DFT results

formula	symmetry	system	method	remark	result
MoW2N3	Pmn21, no. 31	-	PET-MAD-S 1.6 (machine-learned potential)	-	formation energy from the elements -0.28 eV atom⁻¹
HZO	P21, no. 4	(1 0 0) surface plane, 5.0 Å slab	GGA-PBE	-	CBM depth below vacuum 3.95 eV
indium monoselenide	Pnnm, no. 58	(0 1 0) surface plane, 5.5 Å slab	GGA-PBE	doubtful: it includes the strain energy of another functional's geometry	surface formation energy 0.26 J m⁻²
Ge3SSeTe	-	point defect Ga_{Ge} (next to 3 Se) in a sheet, on 1 of 12 sublattice sites	r²SCAN	doubtful: it includes the strain energy of another functional's geometry	substitutional energy -0.41 eV